- HgZn4Se2S2Te (space group Pm): hybrid DFT (HSE06) (remark: doubtful: it includes the strain energy of another functional's geometry) ΔH_mix relative to HgZn4Se4Te (R3m) and HgZn4S4Te (R3m) 5.802 meV atom⁻¹